{"compound": "C14H12N2O4", "space_group": "P-1, no. 2", "system": "at 1.5 GPa", "method": "PBEsol+D3(BJ)", "remark": "doubtful: the cell's symmetry or starting geometry may have kept it from a lower structure", "electron band mass [m₀]": 2.46}
{"compound": "ZnY2Pd3", "space_group": "P4/mmm", "system": "-2% biaxial strain in the (001) plane", "method": "PBEsol", "mean atomic volume [Å³ per atom]": 18.2}
{"compound": "NpSi", "space_group": "P2_1/m, no. 11", "method": "PBEsol", "β (conventional cell) [°]": 90.39}
{"compound": "Mn2B3", "space_group": "P6_3/mmc, no. 194", "method": "TPSS", "electronic density of states near the Fermi level (within about 0.2 eV) [states/eV per atom]": 0.502}
{"compound": "NbMo2CrN4", "space_group": "P3m1, no. 156", "system": "P3m1 order with 14% unlike pairs", "method": "PBEsol", "calculated electronic band gap [eV]": 0.00}
{"compound": "YbNi2As2", "space_group": "I4/mmm, no. 139", "system": "+1% biaxial strain in the (100) plane", "method": "r²SCAN", "remark": "doubtful: the average over energy may be far from the value at the Fermi level itself, and can even change the other way", "electronic density of states near the Fermi level (within about 0.2 eV) [states/eV per atom]": 0.865}
{"compound": "Ta2Zn", "space_group": "Fmmm, no. 69", "system": "-1% uniaxial strain along [010]", "method": "r²SCAN", "electronic density of states near the Fermi level (within about 0.2 eV) [states/eV per atom]": 0.693, "avg. Fermi velocity v_F [10⁵ m/s]": 4.662, "strain energy per atom [meV/atom]": 0.832, "tension-positive uniaxial stress [GPa]": -1.644}
{"compound": "AsOF", "space_group": "P2_1/c, no. 14", "method": "rev-vdW-DF2", "ΔE_f [eV atom⁻¹]": -1.71}